| formula | case | theory | remark | ω_soft (E ∥ a) [cm^-1] | b-axis soft-mode frequency [cm^-1] | soft-mode wavenumber along c [cm^-1] | proportion of the ionic dielectric response along a arising from the soft phonon | soft-mode fraction of the ionic dielectric constant along b | relative weight of the soft mode in the phonon part of the permittivity (E ∥ c) |
|---|---|---|---|---|---|---|---|---|---|
| Zn-doped BaTiO3 perovskite (1 Zn replacing Ba per 8 f.u.) | space group P4mm, zero stress, pseudocubic axes with a ≤ b ≤ c | r2SCAN+rVV10 | this method missed its lab check; the cell is polar, so this may be a frozen ferroelectric's response | 80 | 80 | 170 | 0.52 | 0.52 | 0.38 |